Calculated properties

At the r²SCAN level, NbO2 [C2/m] shows a mean Bader charge on niobium atoms of 2.43 e and a mean Bader charge on oxygen atoms of -1.22 e.

At the r2SCAN+rVV10 level, C18H14N2O2S2 [P21/c] shows an electron effective mass me* at 3° from a of 3.7 m0 and an effective mass of electrons at an angle of 3° to the normal of the ab plane of 18 m0.

At the r²SCAN level, V3Ru3Si2 [R3m] shows an imaginary dielectric function ε2 (interband only) at 3 eV of 29 and an imaginary dielectric function ε2 (interband only) at 5 eV of 13.

According to r2SCAN+rVV10, RbKSiS₃ [#12] has a mean Bader charge on rubidium atoms of 0.83 e, a mean Bader charge on potassium atoms of 0.83 e, a mean Bader charge on silicon atoms of 2.68 e and a mean Bader charge on sulfur atoms of -1.45 e.

According to r2SCAN+rVV10, C₁₀H₉CdNO₈ [#2] has a ΔE_hull of 205 meV per atom, a cohesive energy Ec of 5.00 eV/atom and a ρ_calc of 2.26 g/cm3.

At the r2SCAN+U+rVV10 level, AgV₂Br₆ [#162] shows an imaginary dielectric function ε2 (interband only) at 0.5 eV of 1.3, an imaginary dielectric function ε2 (interband only) at 0.75 eV of 1.2, an imaginary dielectric function ε2 (interband only) at 1 eV of 0.72, an imaginary dielectric function ε2 (interband only) at 1.25 eV of 0.54, an imaginary dielectric function ε2 (interband only) at 1.5 eV of 0.94 and an imaginary dielectric function ε2 (interband only) at 2 eV of 0.24.

At the r²SCAN level, Pt2NiIn [P4/mmm] shows a Drude plasma frequency of 4.72 eV, an rms band velocity at the Fermi level of 5.10 ×10⁵ m/s, a figure of merit ρ0λ of 12.8 ×10⁻¹⁶ Ω m², a lowest free-carrier plasma energy of 4.55 eV, a highest plasma frequency ωp in any direction of 5.03 eV and a product of resistivity and electron mean free path along the most favourable axis of 11.9 ×10⁻¹⁶ Ω m².

According to r²SCAN, Au₂SnBi [#6] has a spectral reflectance R(λ) at 450 nm of 70 %, a spectral reflectance R(λ) at 550 nm of 73 %, a spectral reflectance R(λ) at 633 nm of 77 % and a spectral reflectance R(λ) at 650 nm of 78 %.

According to r²SCAN, Mg₂Pt₂Ga [#15] has an imaginary dielectric function ε2 (interband only) at 3 eV of 9.8 and an imaginary dielectric function ε2 (interband only) at 5 eV of 5.9.

At the r²SCAN level, Ba₂Ga₇Si [#115] shows an imaginary dielectric function ε2 (interband only) at 3 eV of 18 and an imaginary dielectric function ε2 (interband only) at 5 eV of 5.7.

According to r²SCAN, SrNiPdGa [#160] has an average Bader volume of Sr of 20.7 Å^3, an average Bader volume of Ni of 18.7 Å^3, an average Bader volume of Pd of 24.4 Å^3 and an average Bader volume of Ga of 19.5 Å^3.

According to r²SCAN, Sr₂Zn₅Ga [#63] has a volume of 21.5 Å^3/atom.